## Cr5Se8Zn (F-43m, No. 216), at 300 kelvin
r2SCAN meta-GGA results
cubic anharmonic force as a percentage of the harmonic force at classical thermal displacements: 19
four-phonon share of heat-carrying phonon scattering in per cent: 5
percentage contribution of tunneling to thermal conductivity: 4

## In2O5V (Pna21, No. 33), at 300 kelvin
r2SCAN+U results
frequency at which the normalised accumulated lattice thermal conductivity reaches 50%: 57 1/cm
frequency at which the normalised accumulated lattice thermal conductivity reaches 90%: 176 1/cm

## C6H8BKN4 (Cmc21, No. 36)
r2SCAN+rVV10 results
centroid of the K-projected phonon DOS: 124 1/cm
centroid of the B-projected phonon DOS: 762 1/cm
centroid of the C-projected phonon DOS: 838 1/cm
centroid of the N-projected phonon DOS: 746 1/cm
centroid of the H-projected phonon DOS: 1582 1/cm

## HfN4Sc4 (R-3m, No. 166)
PBEsol+SOC results
Drude plasma frequency in the a direction: 4.4 eV
plasma energy along the c axis: 1.8 eV

## AgAsGa2Se2 (I-4m2, No. 119)
HSE06+SOC results
conductivity-to-relaxation-time ratio (undoped, a direction, 600 K): 0.00092 ×10¹⁸ per Ω m s
conductivity-to-relaxation-time ratio (undoped, a direction, 900 K): 0.030 ×10¹⁸ per Ω m s
σ_c/τ (undoped, 600 K): 0.00065 ×10¹⁸ per Ω m s
σ_c/τ (undoped, 900 K): 0.021 ×10¹⁸ per Ω m s

## BaGaSbO5 (C2/c)
r2SCAN meta-GGA results
frequency of the most intense IR-active phonon: 627 1/cm
highest infrared intensity among the vibrational modes: 703 km/mol
sum of IR intensities: 5652 km/mol
largest ω_LO among the polar modes: 815 1/cm

## F7ScSr2 (P21/c, No. 14)
r2SCAN meta-GGA results
Sc–F nearest-neighbor distance: 2.04 Å
Sr–F nearest-neighbor distance: 2.44 Å

## FeLi3N2 (Ibam, No. 72)
r2SCAN meta-GGA results
remark: without LO-TO splitting
highest-frequency Γ mode without LO–TO splitting: 661 1/cm

## CDy2N2O2 (P-3m1, No. 164)
r2SCAN meta-GGA results
average volume per atom: 14 Å^3/atom

## BaGeHgSe4 (Ama2, No. 40)
r2SCAN+rVV10 and r2SCAN results
single-crystal elastic constant C44: 22.1 GPa
single-crystal elastic constant C55: 11.2 GPa
single-crystal elastic constant C66: 11.2 GPa

## NaP2 (C2/m), at 300 K
r2SCAN meta-GGA results
κ-weighted median phonon group velocity for transport along the least conductive direction: 1.6 km/s
median τ of heat-carrying phonons along the direction of lowest κ: 4.0 ps

## Cu2KSe4Ta (Ama2, No. 40)
r2SCAN and r2SCAN+rVV10 results
high-frequency dielectric constant: 5.57
ε_0 − ε_∞: 4.45
optical index n: 2.36
optical birefringence: 0.196
sub-gap reflectivity R: 0.164
electronic dipole polarizability: 29.2 Å³ per formula unit

## F13RbSb4 (I4/m, No. 87), mobile holes (h⁺)
r2SCAN+SOC results
remark: The holes are so heavy that they may hop rather than move in bands, which the calculation assumes
(PF/τ)_max (300 K): 6.5 ×10¹⁰ W/(m K² s)
(PF/τ)_max (600 K): 8.7 ×10¹⁰ W/(m K² s)
(PF/τ)_max (900 K): 8.8 ×10¹⁰ W/(m K² s)

## Bi2Li3Tb (P-3m1, No. 164), mobile holes (h⁺)
HSE06 hybrid DFT results
Seebeck coefficient S at T = 300 K and doping concentration 1e+18 cm⁻³: 30 μV/K
Seebeck coefficient S at T = 300 K and doping concentration 1e+19 cm⁻³: 108 μV/K
Seebeck coefficient S at T = 300 K and doping concentration 1e+20 cm⁻³: 41 μV/K

## Ge7Si9 (Pm, No. 6), at 300 kelvin
r2SCAN meta-GGA results
frequency ω at which the normalized cumulative κ_L of 100 nm grains reaches 50%: 90 1/cm
frequency ω at which the normalized cumulative κ_L of 100 nm grains reaches 90%: 188 1/cm

## As2Sc3 (Pnma, No. 62)
r2SCAN meta-GGA results
high-energy cut-off of the phonon spectrum: 35 meV

## CuCrS2 (R3m)
r2SCAN meta-GGA results
root-mean-square displacement of copper along the c axis at 298 K: 0.079 Å
rms vibrational amplitude of copper in a direction perpendicular to c at 298 K: 0.148 Å
root-mean-square displacement of chromium along the c axis at 298 K: 0.073 Å
rms vibrational amplitude of chromium in a direction perpendicular to c at 298 K: 0.074 Å
root-mean-square displacement of sulfur along the c axis at 298 K: 0.078 Å
rms vibrational amplitude of sulfur in a direction perpendicular to c at 298 K: 0.078 Å

## Na2S2Zn (Ibam, No. 72), mobile holes (h⁺)
HSE06+SOC results
Seebeck coefficient S at T = 900 K and doping concentration 1e+18 cm⁻³: 785 μV/K
Seebeck coefficient S at T = 900 K and doping concentration 1e+19 cm⁻³: 587 μV/K
Seebeck coefficient S at T = 900 K and doping concentration 1e+20 cm⁻³: 389 μV/K
Seebeck coefficient S at T = 900 K and doping concentration 1e+21 cm⁻³: 200 μV/K

## PSbSnZn (I212121, No. 24), at 300 kelvin
r2SCAN+rVV10 results
κ_lat (a axis): 13 W/mK
lattice thermal conductivity along the b axis: 15 W/mK
LTC along the c-axis: 11 W/mK

## Ag2GeTe3 (Cc, No. 9)
r2SCAN+SOC results
remark: The undoped crystal's own electrons and holes change the coefficient by 10 μV/K or more up to 10¹⁹ per cm³ at 300 K, up to 10¹⁹ at 600 K and up to 10²⁰ at 900 K, and the second set's often at heavier doping and lower temperature too. Those values, of which some even have their sign reversed, hang on the gap, and on giving electrons and holes the same relaxation time. r2SCAN usually makes a gap too narrow. HSE06 gives these bands a gap of 0.27 eV
intrinsic carrier concentration n_i at T = 300 K: 6.6e+17 cm^-3
intrinsic carrier concentration n_i at T = 600 K: 7.6e+18 cm^-3
intrinsic carrier concentration n_i at T = 900 K: 3.2e+19 cm^-3

## Fe3C-type Pt3Si
r2SCAN+SOC results
remark: The undoped crystal's own electrons and holes change the coefficient by 10 μV/K or more up to 10²¹ per cm³ at 300 K, up to 10²¹ at 600 K and up to 10²¹ at 900 K, and the second set's often at heavier doping and lower temperature too. Those values hang on the overlap, and on giving electrons and holes the same relaxation time
intrinsic carrier concentration n_i at T = 300 K: 8.6e+20 cm^-3
intrinsic carrier concentration n_i at T = 600 K: 9.9e+20 cm^-3
intrinsic carrier concentration n_i at T = 900 K: 1.2e+21 cm^-3

## InNaO8W2 (P2/c, No. 13)
r2SCAN meta-GGA results
static ε_r: 12

## Cl6ErNa3 (P21/c, No. 14)
r2SCAN+rVV10 results
1D u_rms(Na) at 298 K: 0.186 Å
1D u_rms(Er) at 298 K: 0.122 Å
1D u_rms(Cl) at 298 K: 0.163 Å

## W2O3(PO4)2 (Pnma)
r2SCAN meta-GGA results
rms vibrational amplitude of W in the a direction at 298 K: 0.071 Å
rms displacement of W along the b axis at 298 K: 0.061 Å
root-mean-square displacement of tungsten along the c axis at 298 K: 0.072 Å
rms vibrational amplitude of P in the a direction at 298 K: 0.075 Å
rms displacement of P along the b axis at 298 K: 0.065 Å
root-mean-square displacement of phosphorus along the c axis at 298 K: 0.075 Å